| Formula | Symmetry | System | Functional | Remark | Result | measured |
|---|---|---|---|---|---|---|
| CaPd₄As₂ | P4₂/mnm | - | r²SCAN | - | formation energy -0.7 eV atom⁻¹ | - |
| Ba₂LaO₃ | Immm | O self-interstitial (Oᵢ) | r²SCAN | - | binding energy of a single interstitial O atom 4.30 eV; relaxation volume Ω_rel of an interstitial oxygen atom 22.5 Å3; change in total magnetic moment of the cell on adding one O atom 0.00 μB | - |
| NaInSn₂ | P2₁2₁2₁ | temperature: 300 | r2SCAN+rVV10 | - | phonon thermal conductivity along the c axis at 300 K from r2SCAN Boltzmann transport calculations 0.81 W m⁻¹ K⁻¹ | - |
| Sr₂₄Hf₆O₃₅S | P1 | (210) surface plane | r²SCAN | - | γ_surf 0.8 J/m² | - |
| GeAsTe2 | P4/mmm | interstitial H | r2SCAN+rVV10 | - | relaxation volume Ω_rel of an interstitial hydrogen atom 20.9 Å3; change in total magnetic moment of the cell on adding one H atom 0.00 μB | - |
| HgCdAsBr | Pmma | - | vdW-DF3-opt2 | - | formation energy -0.3 eV atom⁻¹ | - |
| LiIn₂S₃Br | Ima2 | - | r2SCAN+rVV10 | - | mass per unit volume 4.27 g cm⁻³; E_compound − E_competing phases 15 meV atom⁻¹; atomisation energy per atom 3.54 eV atom⁻¹ | - |
| Ta2AlC MAX phase | P63/mmc | (0001) surface | r²SCAN | on the Ta side of (0001), next to Ta | r2SCAN E_act for NH₃_ads dissociation 0.69 eV; NH₃ dissociated-state energy with the fragments next to each other (r2SCAN meta-GGA) -2.44 eV; r²SCAN transition state energy for dissociative chemisorption of NH₃ -0.342 eV | - |
| rhombohedral Bi2Te3 | R-3m | - | r2SCAN, of the electrons alone, at long wavelengths | - | refractive index anisotropy (Δn) 1.066; refractive index 4.784 | refractive index 9.2 |
| BiInTe | Pnma | (100) surface plane, atoms: as cut | r2SCAN+rVV10 | - | ionization potential (semilocal DFT) 4.75 eV; semilocal EA 4.00 eV | - |
| PdInSb | P42/mmc | (201) surface | r²SCAN | - | γ_surf 0.6 J/m² | - |
| TaNb₇ | I4/mmm | (116) surface plane | r²SCAN | - | workfunction 4.2 eV | - |